First-principles data

Crystal, System, Theory, Remark, Energy relative to AbCaB CaBcA stacking [meV per unit cell], van der Waals gap (distance between facing atomic planes) [Å]
a parallel bilayer of Bi2SeTe2 in AbCaB BcAbC stacking, "sites lettered from the bottom, anions in capitals", optB86b-vdW, not checked against measurements; sensitive to the choice of valence shells, 141.79, 3.874